Compound  Symmetry  System  Theory  Remark  Energy relative to the P3m1 ordering with 24% unlike pairs [meV/atom]
ScTi3Bi2P2  P3m1  P3m1 order with 26% unlike pairs  hybrid DFT (HSE06)  doubtful: it includes the strain energy of another functional's geometry  -1.954